First-principles data

rutile germanium dioxide, substitutional Ag impurity at the Ge site, charge -1, spin 1, about D2h symmetry, nucleus: Ge with 6 O at 1.84 to 1.92 Å, 3.44 Å from the atom with the most spin, mean of 4 alike by hybrid DFT (HSE06) (remark: the isotropic part lacks core polarization) → isotropic ⁷³Ge hyperfine coupling a 0.47 MHz, axial ⁷³Ge hyperfine coupling b (A∥ = a + 2b) -0.12 MHz
Ge (germanium), substitutional Au atom, at the measured lattice, charge -2, spin 1/2, about Cs symmetry, nucleus: Ge with 4 Ge at 2.45 to 2.46 Å, 7.94 Å from the atom with the most spin, mean of 2 alike by r²SCAN on HSE06 geometries (remark: sensitive to the k-mesh; the isotropic part lacks core polarization) → isotropic ⁷³Ge hyperfine coupling a -9.70 MHz, axial ⁷³Ge hyperfine coupling b (A∥ = a + 2b) -1.41 MHz